crystal	symmetry	case	functional	remark	result
In2SeS	Cm	Cm site ordering, fraction of unlike pairs = 67%	DFT (LDA)	doubtful: it includes the strain energy of another functional's geometry	E − E(Cm order, 39% unlike pairs) -1.313 meV per atom
AuNiPdSn	P3m1	-3% biaxial strain parallel to (11-20)	PET-OMat-S (machine-learned potential)	-	strain energy Es 11.50 meV per atom; average in-plane stress (tensile positive) -3.596 GPa
TaVO5	P2/m	-	BLYP	doubtful	directionally averaged hole effective mass (harmonic mean) 2.207 m₀
TiSnSi2O8	Pmmm	-	DFT-PBE	-	E_form -2.22 eV per atom